Simulation summary

cubic ZnS(110)/orthorhombic LaGaO₃(001) was studied in r²SCAN+rVV10, where its work of interfacial separation equals 1.25 J m⁻², its shortest nearest-neighbor distance across the interface equals 2.01 Å and its interface dipole barrier equals 1.16 eV.
Within r²SCAN+rVV10, MAX-phase Ti₂AlN(0001)/cubic GaSb(111)A, fit 2 (remark: this method failed a lab check: work of separation) is found to have a work of interfacial separation of 3.21 J m⁻².
Within r²SCAN+rVV10, Al₂O₃(100) (β-gallia type) with an Ir(001) overlayer is found to have a film–substrate separation of 2.37 Å.
Within r²SCAN+rVV10, trigonal MgCl₂(0001)/trigonal PtS₂(0001) is found to have a work of interfacial separation of 0.252 J m⁻², a shortest nearest-neighbor distance across the interface of 3.63 Å and an interface dipole barrier of -0.159 eV.
Within r²SCAN+rVV10 with HSE06 band edges, fluorite-type NiSi₂(110)/rock-salt MgO(100) (remark: this method failed a lab check: a barrier's change between two metals on one substrate) is found to have an electron injection barrier of 4.63 eV and a hole injection barrier of 2.06 eV.
ZrO₂(1̄11) (baddeleyite type) with a Nb(110) overlayer was studied in r²SCAN+rVV10, where its film–substrate separation equals 1.48 Å.
α-MoB(001)/fluorite-type HgF₂(100) was studied in r²SCAN+rVV10 with HSE06 band edges (remark: this method failed a lab check: a barrier's change between two metals on one substrate), where its electron injection barrier equals -0.0468 eV and its hole injection barrier equals 2.53 eV.
Pb-ended tetragonal perovskite-structured PbTiO₃(100) with an Ir(001) overlayer was studied in r²SCAN+rVV10 (remark: this method failed a lab check: a work of adhesion's change between two substrates), where its work of separation (WoS) equals 1.23 J m⁻², its metal–substrate work of adhesion Wa (not exceeding 2σ_metal) equals 1.23 J m⁻² and its θc equals 131 degrees.
monoclinic HfTe₃(001)/tetragonal BiOCl(001) was studied in r²SCAN+rVV10, where its shortest nearest-neighbor distance across the interface equals 3.74 Å and its interface dipole barrier equals -0.113 eV.
Within r²SCAN+rVV10 with HSE06 band edges, the Ti₃C₂Cl₂/ML PtTe₂ junction (remark: this method failed a lab check: a barrier's change between two contacts, against spectra) is found to have an electron injection barrier of 0.706 eV and a hole injection barrier of -0.0552 eV.
cubic LaPt₂(111)/cubic KBr(100) was studied in r²SCAN+rVV10 (remark: this method failed a lab check: work of separation), where its work of interfacial separation equals 0.554 J m⁻².
Within r²SCAN+rVV10 with HSE06 band edges, Fm-3m CaO(100) on I4/mmm Na2HgO2(001), fit 2 is found to have a VBO (film relative to the substrate) of 0.0217 eV and a CBO (film relative to the substrate) of 2.54 eV.
β-Al0.5In0.25Ga1.25O3/β-Al1.5Ga0.5O3 on β-Al0.5Ga1.5O3(−201) was studied in a dielectric-dependent hybrid+SOC, where its CBO (second layer relative to the first layer) equals 0.963 eV, its calculated Eg(first layer) equals 5.24 eV and its calculated Eg(second layer) equals 6.79 eV.
Within r²SCAN+rVV10, hexagonal La(0001)/orthorhombic AlGaN₂(110) [wurtzite (10-10)], fit 2 (remark: this method failed a lab check: work of separation) is found to have a work of interfacial separation of 2.54 J m⁻².
Within r²SCAN+rVV10 with HSE06 band edges, rutile RuO₂(100)/zircon-type ZrSiO₄(110), fit 2 (remark: this method failed a lab check: a barrier's change between two metals on one substrate) is found to have an electron injection barrier of 3.46 eV and a hole injection barrier of 3.03 eV.
Within r²SCAN+rVV10 with HSE06 band edges, Fm-3m Al(100) on P4/mmm K2PtCl4(111) (remark: this method failed a lab check: a barrier's change between two metals on one substrate) is found to have an electron injection barrier of 0.598 eV and a hole injection barrier of 2.47 eV.
Within r²SCAN+rVV10 with HSE06 band edges, K-ended cubic perovskite-structured KMgF₃(001) with a Zr(0001) overlayer is found to have an electron injection barrier of 2.56 eV.
Within r²SCAN+rVV10 with HSE06 band edges, Pna21 ZnGeN2(010) on P63mc AlN(11-20) is found to have a VBO (film relative to the substrate) of 0.796 eV and a CBO (film relative to the substrate) of -1.58 eV.
Within r²SCAN+rVV10, orthorhombic perovskite-structured SrSnO₃(001) with a Ni(001) overlayer is found to have a film–substrate separation of 1.02 Å.
β-PbF₂(111)/hexagonal BN(0001) was studied in r²SCAN+rVV10, where its work of interfacial separation equals 0.348 J m⁻², its shortest nearest-neighbor distance across the interface equals 2.87 Å and its interface dipole barrier equals 0.0959 eV.
ZrGe on Si(001) was studied in r²SCAN with HSE06 band edges, where its electron injection barrier equals 0.324 eV and its hole injection barrier equals 0.795 eV.
TaN(101̄0) [P6̄m2]/tetragonal GeO₂(100) was studied in r²SCAN+rVV10, where its shortest nearest-neighbor distance across the interface equals 2.05 Å and its interface dipole barrier equals -1.26 eV.
Within r²SCAN+rVV10 with HSE06 band edges, hexagonal NiSb(0001)/4H-CdBr₂(0001) [4H polytype] (remark: this method failed a lab check: a barrier's change between two metals on one substrate) is found to have an electron injection barrier of 0.120 eV and a hole injection barrier of 3.77 eV.
Within r²SCAN+rVV10, cubic CuI(100)/tetragonal CuBSe₂(110) is found to have a work of interfacial separation of 0.191 J m⁻², a shortest nearest-neighbor distance across the interface of 2.37 Å and an interface dipole barrier of 1.08 eV.
Within r²SCAN+rVV10, hexagonal Pd₂Si(112̄1)/tetragonal SnO₂(101) (remark: this method failed a lab check: work of separation) is found to have a work of interfacial separation of 2.08 J m⁻².
the Y(101̄0)/ML MoSSe (S side down) junction was studied in r²SCAN+rVV10 with HSE06 band edges (remark: the sheet didn't stay whole; this method failed a lab check: a barrier's change between two contacts, against spectra), where its electron injection barrier equals 0.758 eV and its hole injection barrier equals 1.19 eV.
the Co(101̄0)/ML PtTe₂ junction was studied in r²SCAN+rVV10, where its work of adhesion W_adh for rigid separation equals 1.61 J m⁻², its vertical separation dz at the interface equals 2.13 Å, its contact work function equals 4.80 eV and its VL shift on addition of the two-dimensional layer equals -0.177 eV.
Zr2Te (P-62m) was studied in r2SCAN, where its mass per unit volume equals 7.59 g/cm³, its energy relative to competing phases equals 110 meV/atom, its cohesive energy equals 5.18 eV per atom and its DOS at the Fermi level equals 0.89 per eV per atom.
cubic Pd₁₃Te₃(100)/cubic NaBr(100) was studied in r²SCAN+rVV10 (remark: this method failed a lab check: work of separation), where its work of interfacial separation equals 0.647 J m⁻².
cubic TiW(110) [bcc (110)]/tetragonal ZnF₂(100) was studied in r²SCAN+rVV10 (remark: this method failed a lab check: work of separation), where its work of interfacial separation equals 2.86 J m⁻².
cubic SrSe(100)/orthorhombic SrCaSn(001), fit 2 was studied in r²SCAN+rVV10, where its work of interfacial separation equals 0.654 J m⁻², its shortest nearest-neighbor distance across the interface equals 3.07 Å and its interface dipole barrier equals -0.433 eV.
Within r2SCAN, cubic V₃Re₄Co (Im3̄m, cubic) is found to have a cell volume per atom of 13.6 Å³ per atom.